First-principles data

PBEsol run on BaCaPdCd (R3m) finished: average volume per atom = 30.7 A^3/atom
r2SCAN run on In₅Al₂P₄As₃ (R3m), +2.4% biaxial strain in the (0001) plane (remark: without LO-TO splitting) finished: highest phonon wavenumber at q = 0 (without LO–TO splitting) = 431 cm^-1
SevenNet-l3i5 (machine-learned potential) run on MgNbCu₄ (F4̄3m) (remark: without LO-TO splitting) finished: highest phonon wavenumber at q = 0 (without LO–TO splitting) = 345 cm^-1
HSE06 run on Ti₄LiCu (Cmmm), on the lattice of Zr4LiCu finished: frequency of the lowest Γ-point optical mode (negative values denote imaginary frequencies) = 41.87 cm^-1